Computed values

We ran DFT-PBEsol on ScZnGeP (P4/nmm) and found that its crystallographic density D<sub>x</sub> is 5.54 g/cm³ and its electronic DOS g(E<sub>F</sub>) is 0.30 per eV per atom.